DFT results

r2SCAN meta-GGA gives the 121Sb Mössbauer effect in V3CaSb4 in Fmmm a mean IS (vs. InSb) of 0.27 mm/s.

r2SCAN meta-GGA gives BiAgPt4 in F-43m a λ_dip (reflectance) of 460 nm and a reflectance at the local minimum of the reflection spectrum of 53 %.

r2SCAN meta-GGA predicts that Ni14RhAu in Amm2 has a plasma frequency of 5.10 eV, a root-mean-square Fermi velocity of 3.48 ×10⁵ m/s, an interconnect figure of merit ρλ of 8.85 ×10⁻¹⁶ Ω m², a lowest Drude plasma frequency of 4.46 eV, a maximum plasma frequency of 5.54 eV and a ρ0λ along the best axis of 7.52 ×10⁻¹⁶ Ω m².

r2SCAN meta-GGA predicts that ZnNiLaCa in Amm2 has a colour parameter L* of 81, a CIELAB a* of 0.00, a b* coordinate in CIELAB colour space of 3 and a CIELAB chroma of 3.

r2SCAN meta-GGA gives Ni2ScSi2 in I4/mmm a formation enthalpy of -0.81 eV per atom.

r2SCAN meta-GGA predicts that Rh4Mg3Si in I4/mmm has a closest Mg–Rh contact distance of 2.57 Å and a closest Rh–Si contact distance of 2.57 Å.

r2SCAN meta-GGA gives AlPdNiMn in I-4m2 an ε2^inter(0.5 eV) of 18, an ε2^inter(0.75 eV) of 11, an ε2^inter(1 eV) of 13, an ε2^inter(1.25 eV) of 10, an ε2^inter(1.5 eV) of 9.6 and an ε2^inter(2 eV) of 12.

r2SCAN meta-GGA predicts that IrSe2 in Pnma (remark: metallic, and in good metals electrons carry most of the heat) has a B/G of 1.90, a longitudinal speed of sound of 4.15 km s⁻¹, a shear-wave speed cs of 2.31 km s⁻¹, a mean sound velocity vm of 2.57 km s⁻¹, a TD of 282 K and a minimal lattice thermal conductivity (k_min) of 0.66 W/(m K).

r2SCAN meta-GGA gives LiY2TaO6 in R3 a calculated minimum vertical gap between the valence and conduction bands of 5.08 eV and a bandgap calculated with spin–orbit coupling (SOC) of 4.95 eV.

r2SCAN + SOC gives Na5CaBr7 in Cmcm a spin-orbit-induced spin splitting in the valence band of 0.00 meV, a linear-in-k valence-band spin-splitting parameter of 0.00 eV Å, a conduction band spin-splitting energy of 0.00 meV and a conduction-band spin-splitting coefficient α of 0.00 eV Å.

r2SCAN meta-GGA predicts that InRhLa in P21/m has a n(In 5s) per atom summed over filled states of 1.1, a centre of gravity of the occupied In 5s states with respect to the Fermi energy of -5.83 eV, a n(In 5p) per atom summed over filled states of 1.9 and a centre of gravity of the occupied In 5p states with respect to the Fermi energy of -2.43 eV.

r2SCAN+rVV10 predicts that Fr2Rb2CdSb2 in R-3m has an energy above the convex hull of 10 meV atom⁻¹, a density of 4.36 g/cc and a formation enthalpy with spin-orbit coupling of -0.516 eV per atom.

r2SCAN+U gives RbVOF3 in Pbam a calculated electronic band gap of 2.57 eV.

r2SCAN meta-GGA gives PtRh2La in R-3m a V/N of 18.4 Å³ per atom.

r2SCAN shifted to the HSE06 gap predicts that Y3PdO6 in R-3 has a refractive index at 589 nm (E ⊥ c) of 2.23 and a real part of the refractive index for E ∥ c at 589 nm of 2.20.

r2SCAN meta-GGA predicts that YAl4 in Imma has a ratio of absorption cross-section to particle volume for a small sphere suspended in water at wavelengths of 400 to 700 nm of 8.9 μm²/μm³ and a ratio of absorption cross-section to particle volume for a small sphere suspended in water at wavelengths of 700 to 1350 nm of 3.1 μm²/μm³.